r²SCAN+rVV10 predicts that ordered W0.75Mo0.25Se2 (#187) (under biaxial strain of +2.4% in the (0001) plane, other dimensions fixed) has an E_strained − E_unstrained of 17.16 meV atom⁻¹ and a mean biaxial stress (tension positive) of 5.289 GPa.